r²SCAN (on a learned potential's structures, which DFT didn't relax again where its forces were small, with any size correction from that potential's own relaxations) run on Mg3WO6 (Ia-3, no. 206), ion: O, by: vacancy, directions: 1 finished: V_O hopping barrier E_mig for the easiest percolating pathway = 1.25 eV
the study of a defect (r²SCAN+rVV10, against HSE06's band edges) run on HgCd3Te4 (I-42m), interstitial H finished: defect formation enthalpy at mid-gap EF under the growth conditions most favourable to the defect = 1.71 eV
r2SCAN run on Re16CuB24 (P-3m1, no. 164) finished: formation energy per atom = -0.24 eV atom⁻¹
r2SCAN run on TlSi2O4 (R-3m, no. 166) finished: magnetic moment per atom = 0.00 Bohr magnetons per atom
r2SCAN run on LaYb3H9 (P3m1, no. 156) (remark: the magnetic order is undecided) finished: magnetic moment per atom = 0.05 Bohr magnetons per atom
r2SCAN run on Ca2MgGeS4 (P3m1, no. 156) finished: shallow-donor binding energy in the hydrogenic effective-mass approximation = 13.9 meV, effective donor Bohr radius aD = 30.0 angstrom, ε_static (point-charge screening) = 16.9
r²SCAN+rVV10 run on BaMn(BO3)2 (R-3, no. 148), V_O^{0} center, O-rich finished: defect formation energy = 2.84 eV
PET-OMat corrected by r²SCAN, by classical dynamics run on Sr3Cu4Tc2O5S4 (C2/m, no. 12), element: Cu, temperature: 600, vacancies: 0 finished: log Cu tracer diffusivity (or upper bound) in the defect-free crystal at 600 K = -5.41 log₁₀ of cm²/s, log σ_ion (or upper bound) for Cu in the ideal lattice from DFT-corrected MLIP MD at T = 600 K = -0.47 S/cm, Ea for Cu diffusion (perfect lattice, DFT-corrected MLIP-MD) = 0.25 eV
r2SCAN run on Zr2AuN (Cmcm) finished: formation energy per atom = -1.32 eV atom⁻¹
HSE06 run on InN (P6_3mc, no. 186) finished: calculated smallest valence-to-conduction band separation at the same k-point = 0.56 eV, calculated electronic band gap Eg with SOC included = 0.56 eV [experimental value: InN (wurtzite, P63mc): band gap = 0.7 eV (298 K, approximate)]
r2SCAN run on GaSiAsO6(11-22) slab (P312, no. 149) finished: surface energy σ = 1.41 J/m^2
r2SCAN run on Ti6PtCd (Pm-3, no. 200), V_Cd^{0} center finished: vacancy-induced Δμ_tot = 1.74 μB
HSE06 run on Ni2Cu3Zn4Sn (R3m, no. 160) finished: volume = 13.3 Å³/atom
r2SCAN run on W7Tc5Zn2Si22 (Cmmm, no. 65) finished: bulk modulus = 228 GPa
r2SCAN run on Sc5Os2O12 (C2/m, no. 12) finished: magnetic moment per atom = 0.00 Bohr magnetons per atom
r2SCAN run on LaMgZnTaO6 (P4_2/n, no. 86) finished: calculated E_gap = 3.97 eV
HSE06 run on BaSrCuH5 (Ama2, no. 40) finished: calculated E_gap = 2.64 eV
r2SCAN run on Ca2CrN3 (P-1, no. 2) finished: density = 3.55 g/cm³, formation energy with respect to competing phases = -14 meV per atom, cohesion energy = 4.82 eV atom⁻¹
r2SCAN run on Ag3CrF6 (P21/c) finished: formation energy per atom = -1.97 eV atom⁻¹
r²SCAN+rVV10 run on CsTi9Sb6Te6 (P-31m) (remark: the magnetic order is undecided) finished: max. atomic moment = 0.44 μB, volume magnetization μ0M = 0.04 T, Fermi-level spin polarization magnitude = 45 %, energy gain of the FM state over the most stable alternative spin configuration = -10 meV per magnetic atom
r2SCAN run on Sr4Zr3Ti3O16 (I-4m2, no. 119) finished: volume = 12.9 Å³/atom
r²SCAN+rVV10 run on Cs2PdSe2 (P2_1/m, no. 11) finished: magnetic moment per atom = 0.00 Bohr magnetons per atom
r2SCAN run on Ba3AgRu2O9 (P6_3/mmc, no. 194) finished: formation energy per atom = -1.91 eV atom⁻¹
r2SCAN run on CaSc2O4 (Fd-3m) finished: shear modulus = 52 GPa, elastic modulus = 139 GPa